Simulation summary

MoNb2Si (P42/mmc) by optB88-vdW -> electronic density of states near the Fermi level (within about 0.4 eV) 0.697 states/eV per atom
Sn4Si3Ge5 (Cm), Ga_Sn (site 2 of 4), dopant: Ga, 25% by r²SCAN -> electronic density of states near the Fermi level (within about 0.4 eV) 0.188 states/eV per atom
In3TiMg2S8 (R-3m), neutral V_Mg, 28-atom supercell by PBEsol -> electronic density of states near the Fermi level (within about 0.4 eV) 0.044 states/eV per atom, net spin magnetization integrated over the cell 0.000 μB, maximum local spin moment 0.000 μB
Bi2ScBa3O9 (P-3m1), neutral V_Ba (site 2 of 2), 30-atom supercell by HSE06 -> electronic density of states near the Fermi level (within about 0.4 eV) 0.029 states/eV per atom